Computed values

Q: What does HSEsol give for rhombohedral Rb₃Au₃Sb₂ (R3̄m)?
A: The theoretical band gap is 1.53 eV.